Crystal	Case	Functional	Remark	Stable charge across the gap of amorphous InGaZnO4 [e]
O vacancy decorated with H and F near the interface of amorphous SiO2 on amorphous InGaZnO4	z = 5.6 Å into amorphous SiO2, with z = 0 at interface 1	r2SCAN	one site in one model; shallow levels aren't counted	2
an O vacancy with added F near the interface of amorphous Al2O3 on amorphous InGaZnO4	1.2 Å into the amorphous Al2O3 from interface 1	HISS	one site in one model; shallow levels aren't counted; includes a wider rearrangement of the stack	1